With PET-OMAD-S (machine-learned potential), we obtain for La1 Mg4 Si3 in P4/mmm a lowest optical phonon at the zone centre (negative if imaginary) of 94.75 cm⁻¹.

With PET-MAD-S 1.6+D3(BJ) (machine-learned potential), we obtain for Ge1 Pt1 Zr1 in F-43m a lowest optical phonon at the zone centre (negative if imaginary) of 184.0 cm⁻¹.

Calculations on Ag2 In2 Si1 in Cm with PET-OMAD-S (machine-learned potential) yield a lowest optical phonon at the zone centre (negative if imaginary) of 58.64 cm⁻¹.

Calculations on fluorite-type LuH₂ ((001)-plane biaxial strain: -3%, cell clamped out of plane) with DFT-r2SCAN (remark: doubtful) yield a lowest optical phonon at the zone centre (negative if imaginary) of 1064 cm⁻¹.

With MACE-MPA-0 (machine-learned potential), we obtain for Pt3Ir5Si4 in P3m1 a lowest optical phonon at the zone centre (negative if imaginary) of 55.72 cm⁻¹.

Calculations on Mg2 O1 S1 in P4/mmm (under biaxial strain of -0.5% in the (001) plane) with DFT-PBEsol yield a lowest optical phonon at the zone centre (negative if imaginary) of -202.1 cm⁻¹ and a mean electronic relative permittivity of 4.570.

Calculations on L12 Ag3Au in Pm-3m with optB88-vdW yield a lowest optical phonon at the zone centre (negative if imaginary) of 95.42 cm⁻¹.

With DFT-PBEsol, we obtain for zinc-blende CdTe in F-43m (uniaxial strain ∥ [001]: +1.2%) a lowest optical phonon at the zone centre (negative if imaginary) of 141.4 cm⁻¹.

Calculations on TiCoAgAl in P4mm (-3.6% biaxial strain in the (001) plane) with MACE-MPA-0 (machine-learned potential) yield a lowest optical phonon at the zone centre (negative if imaginary) of 92.85 cm⁻¹.

Calculations on Ag1 Co3 Ti2 in R-3m with MACE-MPA-0 (machine-learned potential) yield a lowest optical phonon at the zone centre (negative if imaginary) of -53.11 cm⁻¹.

Calculations on Ba2 Mn1 Re1 Sb4 in I-4m2 with SevenNet-0 (machine-learned potential) yield a lowest optical phonon at the zone centre (negative if imaginary) of -37.47 cm⁻¹.

With PET-OMat-S (machine-learned potential), we obtain for Al1 V1 in P-6m2 (under biaxial strain of +3% in the (0001) plane) a lowest optical phonon at the zone centre (negative if imaginary) of 191.4 cm⁻¹.